TlAsS2 (R-3m) by r²SCAN → electronic contribution to the dielectric constant 18.93
Mg2P2Se6 (R-3) by r²SCAN → electronic contribution to the dielectric constant 6.05
Ba4O3(O2) (I4mm) by r²SCAN → electronic contribution to the dielectric constant 3.80, lowest zone-center optical phonon frequency 63 cm^-1, highest Γ-point phonon frequency including LO–TO splitting 932 cm^-1, average polar-mode frequency ⟨ω⟩ 140 cm^-1
CsSbB2O6 (Pna21) by r²SCAN → electronic contribution to the dielectric constant 2.98, lowest zone-center optical phonon frequency -7 cm^-1, highest Γ-point phonon frequency including LO–TO splitting 1483 cm^-1
PbO (Ibam) by r²SCAN → electronic contribution to the dielectric constant 5.59, lowest optical phonon frequency 49 cm^-1, highest Γ-point phonon frequency including LO–TO splitting 535 cm^-1
NaTaO3 (R3c) by r²SCAN → electronic contribution to the dielectric constant 4.60, lowest zone-center optical phonon frequency 78 cm^-1, highest Γ-point phonon frequency including LO–TO splitting 953 cm^-1, average polar-mode frequency ⟨ω⟩ 108 cm^-1
chalcopyrite CaGeN2 by r²SCAN → electronic contribution to the dielectric constant 5.19, lowest zone-center optical phonon frequency 145 cm^-1, highest Γ-point phonon frequency including LO–TO splitting 822 cm^-1, average polar-mode frequency ⟨ω⟩ 207 cm^-1
KNaB2O4 (R3) by PBEsol → electronic contribution to the dielectric constant 2.46, lowest zone-center optical phonon frequency 54 cm^-1, highest Γ-point phonon frequency including LO–TO splitting 1529 cm^-1, Pekar factor 1/ε_∞ − 1/ε_0 0.294
TlAlTe2 (I4/mcm) by r²SCAN → electronic contribution to the dielectric constant 9.77
Rb2KAs (Fm-3m) by r²SCAN → electronic contribution to the dielectric constant 5.86
Ba2BN2Cl (R-3m) by r²SCAN → electronic contribution to the dielectric constant 3.39
TlBF4 (I41/amd) by r²SCAN → electronic contribution to the dielectric constant 2.18, lowest zone-center optical phonon frequency 14 cm^-1, highest Γ-point phonon frequency including LO–TO splitting 1151 cm^-1